DFT results

Co2RuTa (I4/mmm), (100)-oriented surface, 9.2 Å film by DFT-PBEsol → workfunction 4.58 eV